Computed values

crystal, case, functional, mean S–Ta bond distance between adsorbate and surface [Å], mean Bader charge of the largest adsorbed fragment of a molecule [e], change in the cell's dipole moment from the uninhibited surface (positive if its positive end points outward) [e Å]
pristine Ta(110), "full inhibitor layer of butanethiol (bound by BuSH → C4H9S* + ½ H2), 1.23 nm² cell, 5.7 molecules per nm²", r2SCAN+rVV10, 2.56, -0.81, 1.93